## t-ZrO₂ (101) slab in vacuum (P42/nmc, 6 cation layers), indices based on a 3.6 × 3.6 × 5.2 Å cell, adsorbate-free, 1 Hf on the Zr sublattice per 45 Å² cell, dopants at surface cation sites
r²SCAN+rVV10 results
remark: not checked against measurements; the k-mesh can miss a band edge
dopant-side surface ionization potential: 7.12 eV
ionisation potential of the surface furthest from the dopants: 7.07 eV
electron affinity Eea of the film face nearer the dopant atoms: 2.97 eV
χ (surface far from the dopants): 2.93 eV
calculated band-gap energy (counting any surface states): 4.15 eV

## a free-standing (101) film of 6 cation layers cut from tetragonal (P42/nmc) ZrO2, indexed on a 3.6 × 3.6 × 5.2 Å cell, bare, doped with 1 Ca for Zr and 1 O vacancy per 45 Å² cell, dopants in the second cation layer
r²SCAN+rVV10 results
remark: not checked against measurements; the k-mesh can miss a band edge
dopant-side surface ionization potential: 6.28 eV
ionisation potential of the surface furthest from the dopants: 7.14 eV
electron affinity Eea of the film face nearer the dopant atoms: 2.03 eV
χ (surface far from the dopants): 2.89 eV
calculated band-gap energy (counting any surface states): 4.25 eV

## freestanding GaN thin film with (101̄0) orientation and 6 cation layers derived from the wurtzite structure (P63mc), unpassivated slab, 2×1 in-plane supercell, 1 In in place of Ga per 33 Å², dopants mid-slab
one-shot HSE06 on r²SCAN+rVV10 orbitals and geometries results
remark: not checked against measurements; the k-mesh can miss a band edge
ionization potential (IP) at the face with the higher vacuum level: 6.49 eV
IP (surface with the lower vacuum level): 6.39 eV
higher-vacuum-level-side electron affinity: 3.74 eV
EA (lower-vacuum-level face): 3.64 eV
calculated band-gap energy (counting any surface states): 2.75 eV

## a free-standing (001) film of 10 cation layers cut from rutile (P42/mnm) GeO2, 2×2 cell, with 4 H2O taken up on each face per 78 Å² cell
one-shot HSE06 on r²SCAN+rVV10 orbitals and geometries results
remark: not checked against measurements; sensitive to the arrangement of H; the k-mesh can miss a band edge
IP (average of both sides): 7.36 eV
χ (mean of both faces): 3.40 eV
calculated band-gap energy (counting any surface states): 3.95 eV

## freestanding (001)-oriented ZrO₂ thin film 6 cation layers thick, cut from the ferroelectric orthorhombic Pca2_1 phase, polar axis c, 1×2 cell, with 2 × (OH⁻ added on the positive face and H⁺ added on the negative face), doped with 1 N for O and 1 F for O per 53 Å² cell, dopants in the middle layers
one-shot HSE06 on r²SCAN+rVV10 orbitals and geometries results
remark: not checked against measurements; sensitive to the arrangement of H; the k-mesh can miss a band edge
ionisation energy of the positively polarised face: 6.82 eV
IE of the P⁻ face: 6.04 eV
electron affinity (EA) on the face with positive polarisation charge: 2.25 eV
electron affinity (negative polarization face): 1.47 eV
calculated band-gap energy (counting any surface states): 4.57 eV

## unsupported 6-cation-layer Hf₀.₅Zr₀.₅O₂ (1̄11) slab cleaved from the monoclinic P21/c phase, Hf and Zr in alternate planes, 2×1 cell, bare, doped with 2 La for Hf and 1 O vacancy per 88 Å² cell, dopants in the second cation layer
r²SCAN+rVV10 results
remark: not checked against measurements; the k-mesh can miss a band edge
dopant-side surface ionization potential: 6.65 eV
ionisation potential of the surface furthest from the dopants: 6.82 eV
electron affinity Eea of the film face nearer the dopant atoms: 3.09 eV
χ (surface far from the dopants): 3.27 eV
calculated band-gap energy (counting any surface states): 3.56 eV

## unsupported 6-cation-layer Hf₀.₅Zr₀.₅O₂ (001) slab cleaved from the monoclinic P21/c phase, Hf and Zr in alternate planes, 2×1 cell, bare, doped with 1 Si for Hf per 53 Å² cell, dopants in the middle layers
one-shot HSE06 on r²SCAN+rVV10 orbitals and geometries results
remark: not checked against measurements; the k-mesh can miss a band edge
vacuum level minus VBM at the face whose vacuum level was higher before doping: 8.57 eV
IP (face with the lower vacuum level prior to doping): 8.13 eV
electron affinity of the surface that had the higher vacuum level before doping: 3.29 eV
EA at the face with the lower vacuum level prior to doping: 2.85 eV
calculated band-gap energy (counting any surface states): 5.28 eV

## a free-standing (001) film of 6 cation layers cut from monoclinic (P21/c) ZrO2, 2×1 cell, bare, doped with 1 Ce for Zr per 54 Å² cell, dopants in the outermost cation layer
one-shot HSE06 on r²SCAN+rVV10 orbitals and geometries results
remark: not checked against measurements; the k-mesh can miss a band edge
dopant-side surface ionization potential: 8.33 eV
ionisation potential of the surface furthest from the dopants: 8.86 eV
electron affinity Eea of the film face nearer the dopant atoms: 3.52 eV
χ (surface far from the dopants): 4.05 eV
calculated band-gap energy (counting any surface states): 4.81 eV

## unsupported 6-cation-layer HfO₂ (100) slab cleaved from the monoclinic P21/c phase, 2 N substituted for 3 O, 1× per 27 Å² surface cell on each side
one-shot HSE06 on r²SCAN+rVV10 orbitals and geometries results
remark: this method missed its lab check; the k-mesh can miss a band edge
ionisation potential from the bulk valence band maximum averaged over the two faces: 6.70 eV

## a free-standing (-111) film of 6 cation layers cut from monoclinic (P21/c) Hf0.5Zr0.5O2, Hf and Zr in alternate planes, bare, doped with 2 Ga for Hf and 1 O vacancy per 44 Å² cell, dopants in the second cation layer
r²SCAN+rVV10 results
remark: not checked against measurements; includes a move of the O vacancy to the surface; the k-mesh can miss a band edge
dopant-side surface ionization potential: 6.76 eV
ionisation potential of the surface furthest from the dopants: 6.82 eV
electron affinity Eea of the film face nearer the dopant atoms: 2.78 eV
χ (surface far from the dopants): 2.84 eV
calculated band-gap energy (counting any surface states): 3.97 eV

## freestanding (001)-oriented ZrO₂ thin film 6 cation layers thick, cut from the ferroelectric orthorhombic Pca2_1 phase, polarization along c, 1×2 cell, OH⁻-capped positive face and H⁺-capped negative face with 2 of each per cell, 1 Nb replacing Zr and 1 N replacing O per 53 Å² cell, dopants in the outermost cation layer of the H⁺-capped face
r²SCAN+rVV10 results
remark: not checked against measurements; sensitive to the arrangement of H; the k-mesh can miss a band edge
ionisation energy of the positively polarised face: 6.82 eV
IE of the P⁻ face: 6.98 eV
electron affinity (EA) on the face with positive polarisation charge: 2.85 eV
electron affinity (negative polarization face): 3.00 eV
calculated band-gap energy (counting any surface states): 3.98 eV

## unsupported (001) nanosheet comprising 6 cationic layers of antipolar Pbca-ZrO₂, Miller indices based on a 10.1 × 5.3 × 5.1 Å unit cell, unpassivated, 2 Al_Zr + 1 V_O per 53 Å² cell, Al in the surface cation layer
one-shot HSE06 on r²SCAN+rVV10 orbitals and geometries results
remark: not checked against measurements; the k-mesh can miss a band edge
dopant-side surface ionization potential: 7.51 eV
ionisation potential of the surface furthest from the dopants: 7.53 eV
electron affinity Eea of the film face nearer the dopant atoms: 2.64 eV
χ (surface far from the dopants): 2.66 eV
calculated band-gap energy (counting any surface states): 4.87 eV

## unsupported 6-cation-layer ZrO₂ (001) slab cleaved from the monoclinic P21/c phase, unpassivated slab, 2×1 in-plane supercell, 1 Ti in place of Zr per 54 Å², dopants mid-slab
one-shot HSE06 on r²SCAN+rVV10 orbitals and geometries results
remark: not checked against measurements; the k-mesh can miss a band edge
ionization potential (IP) at the face with the higher vacuum level: 8.93 eV
IP (surface with the lower vacuum level): 8.87 eV
higher-vacuum-level-side electron affinity: 3.64 eV
EA (lower-vacuum-level face): 3.59 eV
calculated band-gap energy (counting any surface states): 5.28 eV